PW91 gives the (112̄0) facet of trigonal WHfC (P3m1, trigonal) (4.6 Å film) a N(E) within ~0.2 eV of E_F of 0.572 states/eV per atom.
EAM (force field) gives cubic Au₃W₅ (Im3̄m, cubic) (remark: doubtful: the cell is unstable against strain in DFT) a G_H of 88.32 GPa, a polycrystalline Young's modulus (Hill) of 240.6 GPa, an elastic constant C11 of 379.2 GPa, an elastic constant C12 of 247.0 GPa and an elastic constant C44 of 107.2 GPa.
GGA-PBEsol gives F substituting for O (site 4 of 6) in La3YO6 (P3m1) (1 in 18) a unit cell dimension a of 3.850 angstrom, a lattice parameter c of 11.99 angstrom, a mean distance between the dopant and its 4 nearest neighbours of 2.459 angstrom and a change in average atomic volume of 0.394 %.
LDA gives the (001) surface of InBi (P4/nmm) (4.9 Å film) (remark: doubtful) a N(E) within ~0.2 eV of E_F of 0.293 states/eV per atom.
GGA-PBEsol predicts that O incorporated on the N sublattice (site 1 of 2) in phenacite-type germanium nitride (12.5% O) has a unit cell dimension a of 8.121 angstrom, a lattice parameter c of 3.145 angstrom, a mean distance between the dopant and its 3 nearest neighbours of 1.906 angstrom and a change in average atomic volume of 3.235 %.
GGA-PBE gives Ba3GeO5 (I4/mcm) (remark: doubtful: it includes the strain energy of another functional's geometry) an enthalpy of formation of -2.42 eV/atom.
GGA-PBEsol gives a sheet of cobalt chloride a highest spin moment of any atom of 2.509 Bohr magnetons.
PBEsol+D3(BJ) predicts that orthorhombic ordered In₀.₅Ga₀.₅P (Pmn2₁, orthorhombic) (remark: doubtful: it includes the strain energy of another functional's geometry) has an enthalpy of formation of -0.21 eV/atom.
GGA-PBEsol gives tetragonal ordered Mg₀.₈Zn₀.₂O (I4/m, tetragonal) a B_0 of 166 GPa.
PET-OMat-S (machine-learned potential) predicts that Hf incorporated on the Ti sublattice in rock-salt titanium carbide (1 in 16) has a ΔE_sub of 0.14 eV.
PET-OMat-S (machine-learned potential) gives the (110) facet of cubic NiVP (F4̄3m, cubic) (3.8 Å film) an E_surf of 1.40 J/m².
GGA-PBE predicts that rhombohedral RuFeBi₂O₆ (R3, rhombohedral) (remark: doubtful: the cell and its end members may not have kept one structure) has a mixing energy relative to BiRuO₃ and BiFeO₃ in the R3c structure of -15.96 meV per atom.